First-principles data

crystal; symmetry; theory; remark; result; experimental value
lutetium nickel silicide LuNi₂Si₃; I4/mmm; r²SCAN; the magnetic order is undecided; "maximum magnetic moment on an individual atom 0.36 Bohr magnetons; magnetization 0.00 T; abs((N_↑ − N_↓)/(N_↑ + N_↓)) at E_F 0.0 %; energy gain of the FM state over the most stable alternative spin configuration -0.6 meV per magnetic atom"; -
Th₂PoO₆; Imm2; r²SCAN; -; magnetic moment 0.00 μ_B/atom; -
ordered InTe₀.₅Se₀.₅; P6₃mc; a calculation of effective masses (r2SCAN on HSE06's structure, without spin-orbit coupling); -; "lowest hole effective mass in any crystal direction 0.20 mₑ; highest hole effective mass in any crystal direction 2.413 mₑ; VB1–VB2 splitting at the VBM 0.37 eV; larger of the average electron and hole effective masses 0.51 mₑ"; -
Ti₃CN₂; P6₃/mmc; r²SCAN; -; volume 9.8 Å³/atom; -
Th₂In intermetallic; I4/mcm; isotropic Eliashberg theory in r2SCAN; -; T_c obtained from the isotropic Eliashberg equations with the r²SCAN functional 0.2 K; -
Cs2Te3; Cmc21; HSE; -; calculated minimum direct energy gap 1.26 eV; -
KBaInAs2; Ima2; HSE; -; magnetic moment 0.00 μ_B/atom; -
ScCoGeH; P4/nmm; r²SCAN; -; heat of formation -0.58 eV atom⁻¹; -
strontium gold oxide Sr₂AuO₃; C2/m; r²SCAN; -; volume 16.2 Å³/atom; -
PbI2; Fm-3m; DD-r2SCANH with spin-orbit coupling; -; calculated VBM–CBM gap 1.84 eV; PbI2 (P-3m1): band gap 2.4 eV (approximate)
tungsten molybdenum selenide W₂MoSe₆; P6̄2m; r²SCAN; -; "theoretical density 7.20 g cm⁻³; E_compound − E_competing phases 10 meV/atom; atomisation energy per atom 4.73 eV atom⁻¹"; -
NaLi₂PdPt₂ intermetallic; P4/mmm; r²SCAN; -; volume 14.7 Å³/atom; -